[r2SCAN+SOC] AlSiTe (space group R-3m, #166), free-standing 2D crystal, thickness of 2 layers: ionization potential (IP) = 4.80 eV
[DFT-PBEsol] TiRh6Al5 (space group Cmmm, #65): incompressibility = 213 GPa
[DFT-PBEsol] LiMgPdSn-type TiFeCoSn: mean density of states in a window of roughly ±0.4 eV centred on E_F = 0.631 states/eV per atom, spin polarization near the Fermi level = 48.32 %, maximum atom-resolved spin moment = 0.734 μB
[SevenNet-0 (machine-learned potential)] Co3Pt13 (space group Amm2, #38), neutral Pt on the Co site (PtCo) (next to 2 Co and 10 Pt), supercell of 32 atoms, under cobalt-rich conditions: defect formation enthalpy ΔH_f = 0.17 eV
[SevenNet-l3i5 (machine-learned potential)] Sc6MnBi2 (space group P-62m, #189): isotropic shear modulus μ (Hill approximation) = 25.34 GPa, Young's modulus (Voigt–Reuss–Hill average) = 66.94 GPa, elastic tensor component C11 = 107.8 GPa, elastic tensor component C12 = 54.01 GPa, elastic tensor component C13 = 46.04 GPa, elastic tensor component C33 = 70.09 GPa
[DFT-PBEsol] Ru4Ir4Co (space group I4/mmm), (100) surface, 8.0 Å film: mean density of states in a window of roughly ±0.2 eV centred on E_F = 1.364 states/eV per atom, spin polarization near the Fermi level = -7.45 %, maximum atom-resolved spin moment = 0.987 μB
[DFT-r2SCAN] RhPd(0001) slab (space group P-3m1, #164), 8.9 Å thick film: mean density of states in a window of roughly ±0.2 eV centred on E_F = 1.621 states/eV per atom
[DFT-r2SCAN] LiFeSiO4 (space group Pc): a = 4.966 Å, unit-cell parameter b = 5.541 Å, c lattice constant = 7.758 Å
[r2SCAN+rVV10] Pt2CuAl3 (space group P-4m2, #115), Sn-for-Al substitution (SnAl) (next to 4 Pt), site fraction 1/12: mean density of states in a window of roughly ±0.4 eV centred on E_F = 0.376 states/eV per atom
[DFT-PBEsol] Mn3Ir(111) slab (space group Pm-3m, #221), 4.1 Å thick film: mean density of states in a window of roughly ±0.2 eV centred on E_F = 1.087 states/eV per atom
[DFT-r2SCAN] Ta4AlC3 (space group P63/mmc, #194), Ru-for-Ta substitution (RuTa) (6-fold site), dopant: Ru, 12.5%: a = 3.143 Å, c lattice constant = 23.72 Å, ⟨d_NN⟩ (dopant site, 6-fold coordination) = 2.163 Å, volumetric strain based on volume per atom = -0.672 %
[DFT (LDA)] MgNiP (space group P4/nmm): mean density of states in a window of roughly ±0.2 eV centred on E_F = 0.513 states/eV per atom
[DFT-PBEsol] Nb3MoN4 (space group P-6m2, #187), neutral missing Mo atom (VMo), calculated in a cell of 32 atoms: mean density of states in a window of roughly ±0.4 eV centred on E_F = 0.311 states/eV per atom
[DFT-r2SCAN] Ca2CdAs2(110) slab (space group Cmc21, #36), 12.4 Å thick film: E_surf = 1.00 J/m^2
[MACE-MPA-0 (machine-learned potential)] Nb2RhCo2 (space group P4/mbm, #127), Ag-for-Rh substitution (AgRh), site fraction 1/6: substitution energy = 1.14 eV
[DFT-HSE06] Hf3NbAl2C2 (space group P3m1), neutral C interstitial, 32-atom cell: mean density of states in a window of roughly ±0.4 eV centred on E_F = 0.290 states/eV per atom
[DFT-PBEsol] Au3Sb2 (space group P21/c, #14), Cd-for-Au substitution (CdAu) (6-fold site), site fraction 1/18: substitution energy = 0.07 eV
[DFT-PBEsol] C15 YbNi2, neutral Ni on the Yb site (NiYb), calculated in a cell of 24 atoms (remark: doubtful): mean density of states in a window of roughly ±0.4 eV centred on E_F = 4.611 states/eV per atom, M_tot per cell = 1.77 μB
[EAM (force field)] Ti3W4(010) slab (space group Fmm2, #42), 11.3 Å thick film: E_surf = 1.99 J/m^2
[HISS] Sr3Fe2SnO9 (space group P-3, #147), neutral missing O atom (VO) (next to 2 Fe), calculated in a cell of 45 atoms: M_tot per cell = 26 μB, maximum atom-resolved spin moment = 3.968 μB
[PET-OMat-S (machine-learned potential)] 1T-zirconium(IV) telluride, Mo-for-Zr substitution (MoZr), site fraction 1/9 (remark: doubtful: it includes the strain energy of another functional's geometry): substitution energy = 2.89 eV
[WC] Ba2La4Sb3O2 (space group I4/mmm, #139): theoretical band gap = 0.00 eV
[r2SCAN+rVV10] TiVNi2Si4 (space group I4/mmm) (remark: doubtful: it includes the strain energy of another functional's geometry): E_f = -0.41 eV atom⁻¹
[DFT-HSE06] marcasite-type osmium ditelluride(010) slab, 12.8 Å thick film: ionization potential (IP) = 5.03 eV
[DFT-PBEsol] HgZn2SeTe2 (space group I-4m2): a = 4.293 Å, c lattice constant = 18.25 Å
[DFT-r2SCAN] YSe2 (yttrium diselenide) (space group P-1, #2): cell volume per atom = 26.6 Å^3/atom
[WC] B1 potassium bromide(001) slab, 16.4 Å thick film: ionization potential (IP) = 6.01 eV; vs experiment: KBr (Fm-3m): ionisation energy = 8.37 eV (photoelectric threshold)
[DFT-PBEsol] ScCuSSe(100) slab (space group C2/m, #12), 6.2 Å thick film: CBM depth below vacuum = 4.17 eV
[r2SCAN+rVV10] Sr4PbSe5(100) slab (space group I4/m, #87), 14.7 Å thick film: E_surf = 0.63 J/m^2
[DFT-HSE06] BaCo2B2(101) slab (space group I4/mmm, #139), 13.7 Å thick film: mean density of states in a window of roughly ±0.2 eV centred on E_F = 0.291 states/eV per atom
[DFT-PBEsol] Pt2Sn3(10-11) slab (space group R-3c, #167), 11.1 Å thick film (remark: doubtful): mean density of states in a window of roughly ±0.2 eV centred on E_F = 0.547 states/eV per atom
[DFT-r2SCAN] CaMgIn (space group I4/mmm), Zn substituting for Mg, 1 in 10: mean density of states in a window of roughly ±0.4 eV centred on E_F = 0.567 states/eV per atom